{"formula": "FeLi3K2O4", "sg": "P21/c", "xc": "r2SCAN+U", "rms displacement at 298 K (K, a) [Å]": 0.124, "rms displacement at 298 K (K, b) [Å]": 0.114, "rms displacement at 298 K (K, c) [Å]": 0.117, "rms displacement at 298 K (Li, a) [Å]": 0.106, "rms displacement at 298 K (Li, b) [Å]": 0.112, "rms displacement at 298 K (Li, c) [Å]": 0.106}